Calculated properties

formula, system, theory, remark, result
amorphous oxide with a metal composition of In:Ga:Zn = 3:2:1, "O atom (bonded to 3 In; 2.06 Å from the defect) at interstitial H (charge -1; as a hydroxyl; nearest metals Ga at 2.3 Å, Ga at 2.6 Å, Zn at 2.6 Å, Ga at 2.7 Å and In at 2.9 Å)", DFT (r2SCAN), "such values missed their lab check; a learned potential made the glass; it may ionize in a larger cell; metals trap two of the electrons, and in HSE06 such forms are almost never as stable as charge +1", nuclear quadrupole coupling constant C_Q of ¹⁷O 4.47 MHz; asymmetry η_Q of the quadrupole coupling tensor 0.52
amorphous In-Ga-Zn oxide (In:Ga:Zn = 1:1:2), "O atom (bonded to 1 In, 2 Ga and 1 Zn at 1.84 to 2.32 Å), defect-free, quenched sample 8", HSE06 on r2SCAN geometries, such values missed their lab check; a learned potential made the glass, nuclear quadrupole coupling constant C_Q of ¹⁷O 2.96 MHz
amorphous oxide with a metal composition of In:Ga:Zn = 2:1:2, "O atom (bonded to 2 In and 1 Zn at 1.90 to 2.08 Å), melt-quench model no. 5, without defects", DFT (r2SCAN), such values missed their lab check; a learned potential made the glass, nuclear quadrupole coupling constant C_Q of ¹⁷O 4.34 MHz; asymmetry η_Q of the quadrupole coupling tensor 0.35
a-GaZnO (Ga:Zn = 5:1), "O atom (bonded to 3 Ga; 3.35 Å from the defect) at interstitial H (charge -1; as a hydroxyl; nearest metals Ga at 2.3 Å, Ga at 2.3 Å, Zn at 3.0 Å, Ga at 3.0 Å and Ga at 3.1 Å)", HSE06 on r2SCAN geometries, such values missed their lab check; a learned potential made the glass; the structure isn't a minimum in HSE06; metals trap two of the electrons, nuclear quadrupole coupling constant C_Q of ¹⁷O 5.21 MHz